Task: estimate the PBE0-D3(BJ)//ωB97X-D3(BJ) result for the gas-phase dissociative ionization e⁻ + Ni(CO)2(py) → Ni(CO)(py)⁺ + CO + 2 e⁻ (py: pyridine) (remark: not checked against measurements; the double hybrid and the other functionals disagree).
Answer: thermochemical threshold energy at 0 K 7.23 eV

Task: estimate the ωB97M-V//ωB97X-D3(BJ) result for the dissociative attachment process e + SO(OH)<sub>2</sub> → H⁻ + SO<sub>2</sub>(OH) in the gas phase (parent molecule: sulfurous acid) (remark: not checked against measurements).
Answer: thermochemical threshold energy at 0 K 3.05 eV

Q: What does ωB97M-V//ωB97X-D3(BJ) give for the gas-phase ion-pair dissociation e⁻ + NiPr → (CH<sub>3</sub>)<sub>2</sub>CN⁺ (rearranged) + H⁻ + e⁻ (parent molecule: isopropylnitrene) (remark: not checked against measurements)?
A: The thermochemical threshold energy at 0 K is 6.59 eV.

Task: estimate the r²SCAN-D4//ωB97X-D3(BJ) result for the gas-phase dissociative ionization e⁻ + SnH3Ph → SnH3 + Ph⁺ + 2 e⁻ (remark: not checked against measurements).
Answer: thermochemical threshold energy at 0 K 11.24 eV

Task: estimate the B2GP-PLYP-D3(BJ)//ωB97X-D3(BJ) result for the gas-phase dissociative ionization e⁻ + ReO3H → ReO2H⁺ + O + 2 e⁻ (remark: not checked against measurements).
Answer: thermochemical threshold energy at 0 K 16.05 eV

Task: estimate the ωB97M-V//ωB97X-D3(BJ) result for the gas-phase dissociative ionization e⁻ + InMe(hfac) → In(hfac)⁺ + CH3 + 2 e⁻ (hfac: hexafluoroacetylacetonato) (remark: not checked against measurements).
Answer: thermochemical threshold energy at 0 K 9.58 eV

Task: estimate the CCSD(T)//ωB97X-D3(BJ) result for the gas-phase ion-pair formation e⁻ + Lu(OH) → Lu⁺ + OH⁻ + e⁻ (remark: not checked against measurements).
Answer: thermochemical threshold energy at 0 K 9.49 eV

Q: What does CCSD(T)//ωB97X-D3(BJ) give for the gas-phase dissociative ionization e⁻ + MoO2Cl(OEt) → MoO2(OEt)⁺ + Cl + 2 e⁻ (remark: not checked against measurements; some of this molecule's thresholds have a large triples correction)?
A: The thermochemical threshold energy at 0 K is 12.71 eV.